formula, case, theory, remark, result
P at a subsurface interstitial site of the Si-terminated C49-TiSi2(021) surface, "axes a < c < b, 1.2 P atoms/nm², most stable site 2.37 to 4.73 Å deep", RPBE on rescaled rev-vdW-DF2 geometries, "the same calculation in rev-vdW-DF2 missed its lab check on pure metals; the real surface would probably be partly covered by its own adatoms; metastable, as a structure with a displaced host atom lies over 1 eV lower", absorption energy of P relative to PH3(g) − 3/2 H2(g) (negative = exothermic) 4.63 eV; E − E(P on surface) 5.55 eV
interstitial Cl beneath the Si-terminated (10-11) surface of hexagonal MoSi2, "1.4 Cl nm⁻², minimum-energy site for 2.15 Å ≤ depth ≤ 4.3 Å", BEEF-vdW on rescaled rev-vdW-DF2 geometries, "the same calculation in rev-vdW-DF2 missed its lab check on pure metals; metastable, as a structure with a displaced host atom lies over 1 eV lower", reaction energy for HCl(g) → Cl(absorbed) + ½ H2(g) (negative if exothermic) 8.15 eV; E − E(Cl on surface) 9.28 eV